First-principles data

r2SCAN meta-GGA run on BaSr3SnS5 (space group Cm) finished: CBM effective mass = 0.27 m0
r2SCAN+SOC run on TiRhPtAu (space group I-4m2), Ga substituting for Au, 1 in 8 finished: near-Fermi-level density of states (DOS, window half-width ≈ 0.4 eV) = 0.502 states/eV per atom
SevenNet-l3i5 (machine-learned potential) run on Ag2Ga2SO3 (space group C2) finished: Hill-averaged shear modulus GH = 18.03 GPa, E_VRH = 50.15 GPa, maximum zone-centre phonon frequency ω_max of the modelled cell = 663.3 cm-1, Poisson's ratio (Voigt–Reuss–Hill average) = 0.390, aggregate compressional wave velocity VP = 4.187 km/s, polycrystalline transverse sound velocity = 1.776 km/s
r2SCAN+D3(BJ)-ATM run on Mg14YSn (space group Amm2), Ag substituting for Mg (site 4 of 7), 1 in 42 finished: energy of substitution = -0.30 eV